Calculated properties

compound; symmetry; method; remark; ΔE relative to the P-1 configuration [meV/atom]
Sn2S3Se; P1; TM; doubtful: it includes the strain energy of another functional's geometry; 1.549